Calculations on hexagonal Hf3SnN2 in P6_3/mmc, hexagonal with HSE12s yield an average DOS within approximately ±0.4 eV of the Fermi level of 0.236 states/eV per atom. With GGA-PBEsol, we obtain for rhombohedral BaGe7P12 in R-3, rhombohedral a bulk modulus K of 46 GPa. With r²SCAN, we obtain for hexagonal TiMo7N8 in P-6m2, hexagonal an average DOS within approximately ±0.4 eV of the Fermi level of 0.394 states/eV per atom. With HSE, we obtain for the (001) surface plane of monoclinic KGaSe2 in C2/c, monoclinic (10.7 Å thick layer) an electron affinity of 2.49 eV. With HSE, we obtain for a neutral lanthanum interstitial (La_i) in tetragonal LaFeIn5 in P4/mmm, tetragonal (28-atom simulation cell) (remark: not the ground state) an average DOS within approximately ±0.4 eV of the Fermi level of 0.343 states/eV per atom, a spin polarization near E_F of 0.23 %, a net spin magnetic moment per cell of 10.91 μB and a largest local magnetic moment (spin contribution) of 2.877 μB. With PET-MAD-S 1.6 (machine-learned potential), we obtain for sulfur at the iodine position (SI) (site 3 of 6) in monoclinic rhenium(III) iodide in P2_1/m, monoclinic (on 1 of 18 sublattice sites) (remark: doubtful: it includes the strain energy of another functional's geometry) a ΔE_sub of 0.42 eV. Calculations on phosphorus at the selenium position (PSe) (site 1 of 3) in trigonal Hg5ZnS3Se3 in P3m1, trigonal (on 1 of 9 sublattice sites) with vdW-DF-cx yield a theoretical occupied-unoccupied gap of 0.000 eV. Calculations on a neutral Pt vacancy (site 3 of 3) in BaPt3 in C2/m (36-atom cell) with GGA-PBEsol yield an average DOS within approximately ±0.4 eV of the Fermi level of 0.569 states/eV per atom. Calculations on niobium at the silicon position (NbSi) in orthorhombic copper(II) metasilicate in Pmma, orthorhombic (on 1 of 8 sublattice sites) with mBEEF (remark: not the ground state) yield a net spin magnetic moment per cell of 7 μB and a largest local magnetic moment (spin contribution) of 0.682 μB. Calculations on the (11-20) surface plane of trigonal UCu2P2 in P-3m1, trigonal (3.8 Å thick layer) with GGA-PBEsol (remark: doubtful) yield a surface energy γ of 1.37 J m-2. Calculations on monoclinic InSeF in C2/m, monoclinic with DFT-LDA yield a softest optical mode frequency at q = 0 (negative if unstable) of 65.01 cm-1. Calculations on the (11-20) surface plane of hexagonal Zr4InGeN2 in P-6m2, hexagonal (6.5 Å thick layer) with HISS yield a theoretical energy gap of 0.00 eV. Calculations on monoclinic ordered In0.875Ga0.125Se0.875S0.125 in Pm, monoclinic with r2SCAN+D3(BJ) yield an a-axis lattice constant of 6.877 Å, a unit cell dimension b of 3.966 Å and a unit cell dimension c of 16.74 Å. With MS-PBEl, we obtain for the (100) surface plane of tetragonal YPd2Si2 in I4/mmm, tetragonal (10.2 Å thick layer) an electron work function of 4.20 eV. With HSE, we obtain for the (001) surface plane of monoclinic Ru2Rh3Pt4 in C2/m, monoclinic (11.6 Å thick layer) an electron work function of 5.36 eV. With HSE, we obtain for indium at the vanadium position (In_V) in trigonal V2PdAuS4 in P-3m1, trigonal (on 1 of 8 sublattice sites) a net spin magnetic moment per cell of 2.222 μB and a largest local magnetic moment (spin contribution) of 1.746 μB. Calculations on tetragonal TiNi5Cu2 in I4/mmm, tetragonal with EAM (force field) yield a softest optical mode frequency at q = 0 (negative if unstable) of 141.4 cm-1. Calculations on trigonal cobalt(II) fluorosulfate in P-3, trigonal with SOGGA yield a largest local magnetic moment (spin contribution) of 2.640 μB. With r2SCAN+D3(BJ), we obtain for a sheet of HfZr2Se2Te4 in Cm (1 layer) a cleavage energy of 0.34 J m-2. Calculations on rhombohedral Ni3Au2In2 in R-3m, rhombohedral with HSEsol yield an average DOS within approximately ±0.2 eV of the Fermi level of 0.393 states/eV per atom. With DFT-LDA, we obtain for the (11-20) surface of InAlBP3 in P3m1 (9.3 Å film) an electron affinity of 4.66 eV. Calculations on the (100) surface plane of orthorhombic HfVO4 in Pmmm, orthorhombic (7.7 Å thick layer) with DFT-LDA yield a magnetization M of 0.15 μ_B/atom. With PET-OMat-S (machine-learned potential), we obtain for orthorhombic RuCoAl2 in Cmmm, orthorhombic a cell volume per atom of 12.7 Å3/atom. With DFT-LDA, we obtain for orthorhombic TaW2ReSe8 in Pmm2, orthorhombic an average DOS within approximately ±0.4 eV of the Fermi level of 0.396 states/eV per atom and a largest local magnetic moment (spin contribution) of 0.000 μB.